Calculated properties

With optB88-vdW//rev-vdW-DF2, we obtain for the reaction SiBr* → Br* + Si* on Mo(110) precovered with 14.3 Si per nm² (1.12 nm² cell) (remark: the same calculation in rev-vdW-DF2 missed its lab check on clean surfaces' barriers; the surface itself rearranges; a lower path, on which other bonds change too, may exist; the clean surface's value is doubtful) a change in apparent activation energy relative to the clean surface, both measured from the gas phase of 1.87 eV.
With optB88-vdW//rev-vdW-DF2, we obtain for the reaction Ir(EtCp)(cod)* → Ir(cod)* + (EtCp)* on Ir(111) precovered with 0.6 (EtCp) per nm² (1.61 nm² cell, cod: 1,5-cyclooctadiene) (remark: the same calculation in rev-vdW-DF2 missed its lab check on clean surfaces' barriers; a lower path, on which other bonds change too, may exist; the saddle is mainly another motion than the bond's breaking; it binds differently on the clean surface; the clean surface's value is doubtful) a change in apparent activation energy relative to the clean surface, both measured from the gas phase of 0.25 eV.
Calculations on CNC(CH₂)NC* → CH₂CNC* + CN* on CH-precovered Ru(0001) (7.9 CH/nm²) (in-plane cell area 1.02 nm²) with optB88-vdW//rev-vdW-DF2 (remark: the same calculation in rev-vdW-DF2 missed its lab check on clean surfaces' barriers; the layer has a lower arrangement that the search missed; counts from the reactant's rearranged layer) yield a change in apparent activation energy relative to the clean surface, both measured from the gas phase of 0.69 eV.
Calculations on H$_{2}$O$_{2}$* → 2 OH* on CH$_{3}$C-precovered Rh(111) (6.0 CH$_{3}$C/nm²) (1.01 nm² cell) with rev-vdW-DF2 (remark: this method missed its lab check on clean surfaces' barriers; the clean surface's value is doubtful) yield a change in apparent activation energy relative to the clean surface, both measured from the gas phase of 0.02 eV.
With r2SCAN+rVV10//rev-vdW-DF2, we obtain for CO$_{2}$* dissociation to CO* + O* over O-precovered (7.3 nm⁻²), Si-terminated tetragonal MoSi$_{2}$(112) (1.24 nm² cell) (remark: the same calculation in rev-vdW-DF2 missed its lab check on clean surfaces' barriers; the layer has a lower arrangement that the search missed; the surface itself rearranges; counts from the reactant's rearranged layer; the top may be too high, as its layer is in a higher form than the reactant's; may include a further rebuilding of the surface; only an estimate, as no saddle converged) a change in apparent activation energy relative to the clean surface, both measured from the gas phase of -0.69 eV.
Calculations on the reaction AlH3(N(CH3)3)* → AlH2(N(CH3)3)* + H* on Al/Ni-terminated NiAl(110) precovered with 1.2 acac per nm² (1.64 nm² cell, acac: acetylacetonate) with rev-vdW-DF2 (remark: this method missed its lab check on clean surfaces' barriers; the clean surface's cell may differ in width) yield a change in apparent activation energy relative to the clean surface, both measured from the gas phase of 0.02 eV.
With optB88-vdW//rev-vdW-DF2, we obtain for the reaction Si2H6* + I* → SiH3SiH2* + HI* on Si-terminated TaSi2(10-12) precovered with 6.5 I per nm² (1.53 nm² cell) (remark: the same calculation in rev-vdW-DF2 missed its lab check on clean surfaces' barriers; the barrier may be too high, as the path starts above the reactants' lowest state; the surface itself rearranges; the layer rearranges into a higher form than its reference, and a lower one may exist; the search may have missed a lower arrangement of the layer; the clean surface was searched harder than the layer; only an estimate, as no saddle converged; it binds differently on the clean surface) a change in apparent activation energy relative to the clean surface, both measured from the gas phase of 3.91 eV.
Calculations on the reaction H2* + Cl* → HCl* + H* on Al-terminated θ-CuAl2(001) precovered with 9.6 Cl per nm² (1.46 nm² cell) with optB88-vdW//rev-vdW-DF2 (remark: the same calculation in rev-vdW-DF2 missed its lab check on clean surfaces' barriers; the layer has a lower arrangement that the search missed; the barrier may be too high, as the path starts above the reactants' lowest state; the surface itself rearranges; may include a further rebuilding of the surface) yield a change in apparent activation energy relative to the clean surface, both measured from the gas phase of 0.37 eV.